Simulation summary

TiCu3Al2 in P4/mmm
functional: PBEsol+SOC
electronic density of states near the Fermi level (within about 0.2 eV): 0.407 states/eV per atom
largest local magnetic moment (spin contribution): 0.542 Bohr magnetons
maximum magnitude of the site-projected orbital moment: 0.007 Bohr magnetons